Simulation summary

compound  symmetry  functional  remark  formation energy from the elements [eV atom⁻¹]
tetragonal PbHfSr$_2$O$_6$  P4/m, tetragonal  GGA-PBEsol  doubtful: it includes the strain energy of another functional's geometry  -2.62
rhombohedral GaInSe$_3$  R32, rhombohedral  GGA-PBEsol  -  -0.43
KYPt2Sb2  Pmm2  GGA-PBE  -  -0.66
tetragonal ScSrB$_4$C$_4$  P4/m, tetragonal  PET-OMAD-S (machine-learned potential)  -  -0.31